First-principles data

Within LDA, CuRhAl2 (space group P4/mmm) (remark: doubtful: the cell and its end members may not have kept one structure) is found to have an alloy formation enthalpy from the Pm-3m parent compounds RhAl and CuAl of -23.60 meV/atom.

Cu3RhAl4 (space group Im-3m) was studied in HISS (remark: doubtful: the cell and its end members may not have kept one structure), where its alloy formation enthalpy from the Pm-3m parent compounds RhAl and CuAl equals -68.70 meV/atom.